Calculated properties

MgAl2SnSb4 [I-4] | r²SCAN | magnetic moment per atom 0.00 μ_B/atom
NaGa5S8 [P-42m] | r2SCAN+rVV10 | magnetic moment per atom 0.00 μ_B/atom
Pt8Sb [P-3m1] | r²SCAN | shear modulus G 43 GPa | Young's modulus (Y) 120 GPa
KBeB3O6 [C2221] | r²SCAN | Wulff-averaged surface energy 0.31 J/m2 | surface area fraction of the dominant form on the equilibrium crystal shape 69 % | Wulff shape flatness 1.51 | elongation of the Wulff shape 1.08 | ΔE_f (5 nm particle) -2.540 eV atom⁻¹
Lu2Hf3Si4 [Pnma] | r²SCAN | ρ 9.72 g/cc | energy relative to competing phases 14 meV atom⁻¹ | cohesive energy (E_coh) 6.01 eV atom⁻¹ | density of states at the Fermi energy 0.63 per eV per atom
ordered CuGa0.5Al0.5S2 [I-4], (110)-oriented surface | r²SCAN | surface energy 0.59 J/m2
TiNiCu [I4mm] | r²SCAN | atomic volume 12.6 Å3/atom
LiGeO2F [C2/m] | r2SCAN+rVV10 | shear modulus G 76 GPa | Young's modulus (Y) 189 GPa
KBaTa2Si6O18 [P312] | r²SCAN (remark: the magnetic order is undecided) | largest atomic magnetic moment 0.39 μ_B | μ_0M 0.03 T | energy gain of the FM state over the most stable alternative spin configuration 0.0 meV per magnetic atom
FeCo5Al4 [P4/mmm] | r²SCAN | largest atomic magnetic moment 3.04 μ_B | μ_0M 0.57 T | magnitude of the spin polarization at the Fermi level 50 % | energy gain of the FM state over the most stable alternative spin configuration 8 meV per magnetic atom
HgScInSnS6 [I41md], (101)-oriented surface | r2SCAN+rVV10 | surface energy 0.60 J/m2
GaAlS3 [P31c] | r2SCAN+rVV10 | energy relative to competing phases 18 meV atom⁻¹ | cohesive energy (E_coh) 4.22 eV atom⁻¹